Calculated properties

[r2SCAN meta-GGA] tetragonal Ba₅Ca₄ (I4/mmm, No. 139): volume = 55.3 Å³ per atom
[r2SCAN meta-GGA] tetragonal SrAu₃Sn (I4mm, No. 107): volume = 24.4 Å³ per atom
[r2SCAN+rVV10] trigonal CuPd₂Te₆ (P-31m, No. 162): volume = 24.0 Å³ per atom
[r2SCAN+U] monoclinic K₃Sc₃MoO₈ (C2/m, No. 12): volume = 14.4 Å³ per atom
[r2SCAN meta-GGA] orthorhombic Sr₃Ni₄Ge₄ (Immm, No. 71): volume = 19.8 Å³ per atom
[r2SCAN meta-GGA] monoclinic TlCd₂InF₈ (P2/m, No. 10): volume = 16.1 Å³ per atom
[r2SCAN+U] HgNiO2 (R-3m): volume = 12.9 Å³ per atom
[r2SCAN meta-GGA] orthorhombic Y₃Au₂Zn₂Si₄ (Immm, No. 71): volume = 19.1 Å³ per atom